{"compound": "Cu4Se3Tl", "space_group": "No. 123", "system": "under uniaxial strain of -2% in the [001] direction", "method": "DFT-PBE", "electronic density of states near the Fermi level (within about 0.2 eV) [states/eV per atom]": 0.361}
{"compound": "Au5Sb", "space_group": "No. 155", "system": "(0001) biaxial strain, ε = -0.8%", "method": "DFT-PBEsol", "electronic density of states near the Fermi level (within about 0.2 eV) [states/eV per atom]": 0.319, "average in-plane stress (tensile positive) [GPa]": -0.779}
{"compound": "PbSiSb2", "space_group": "P3m1", "method": "DFT-PBE", "electronic density of states near the Fermi level (within about 0.2 eV) [states/eV per atom]": 0.240, "⟨v_F⟩ [10⁵ m/s]": 7.980}
{"compound": "BaLaO6Ru2", "space_group": "No. 225", "method": "DFT-PBEsol", "electronic density of states near the Fermi level (within about 0.2 eV) [states/eV per atom]": 0.639, "spin polarisation of the electronic states near the Fermi level [%]": -30.95, "maximum atom-resolved spin moment [Bohr magnetons]": 0.806}
{"compound": "Cu2GeO4", "space_group": "No. 121", "system": "in the Cu2SiO4 lattice", "method": "DFT-PBEsol", "electronic density of states near the Fermi level (within about 0.2 eV) [states/eV per atom]": 0.429}
{"compound": "Al2BeCSi", "space_group": "No. 156", "system": "under 3 GPa pressure", "method": "DFT-PBE", "electronic density of states near the Fermi level (within about 0.2 eV) [states/eV per atom]": 0.116}
{"compound": "MoN2Ti", "space_group": "No. 187", "method": "SCAN", "electronic density of states near the Fermi level (within about 0.2 eV) [states/eV per atom]": 0.271, "⟨v_F⟩ [10⁵ m/s]": 2.235}
{"compound": "NiSi2W", "space_group": "No. 123", "method": "DFT-PBEsol", "electronic density of states near the Fermi level (within about 0.2 eV) [states/eV per atom]": 0.461, "⟨v_F⟩ [10⁵ m/s]": 4.835}